DFT results

crystal & space group & method & remark & formation energy [eV per atom] \\
\hline
Ba$_2$Au & Amm2, no. 38 & DFT (LDA) & doubtful: it includes the strain energy of another functional's geometry & -0.41 \\
MgCdIn$_4$O$_8$ & F-43m, no. 216 & DFT-HSE06 & doubtful: it includes the strain energy of another functional's geometry & -1.75 \\
Ge$_3$SiO$_8$ & R-3, no. 148 & DFT-r2SCAN & - & -1.81 \\
Sc$_3$Ag$_2$Zn & P4/mmm, no. 123 & DFT (LDA) & - & -0.35 \\